- methylated amorphous SiO2 (a model of SiOCH), with 2.8 Si-CH3 and 1.4 OH per nm², bis(ethylcyclopentadienyl)ruthenium adsorbed on a full inhibitor layer of butylphosphonic acid (bound by BuPO3H2 + OH* → PC4H10O3* + H2O; 0.7 per nm²), 1.45 nm² cell, gas at 10 Pa: transition-state theory on ωB97M-V//r2SCAN+rVV10 (remark: not checked against measurements; one patch of a glass that a learned potential made; the slab may have a lower form; with estimated vibrations) log10 of the equilibrium fractional coverage by the intact molecule at 250 °C, ignoring reactions -5.9
- CH₂CHCHO* on Rh(111): rev-vdW-DF2 minimum bond length from adsorbed-species carbon to surface rhodium 2.11 Å, minimum bond length from adsorbed-species oxygen to surface rhodium 2.18 Å, max. C-H bond length (adsorbate) 1.10 Å, r_max(C–C), adsorbate-internal bonds 1.46 Å, intra-adsorbate C–O bond length 1.36 Å
- gaseous Mo(MeCp)2⁻, doublet, anion of: bis(methylcyclopentadienyl)molybdenum: ωB97X-D3(BJ) energy of zero-point vibrations 5.996 eV
- rutile germanium dioxide in P4₂/mnm, Liᵢ defect: DD-RSH-CAM r_min(Li–O), charge state q = +1 1.72 Å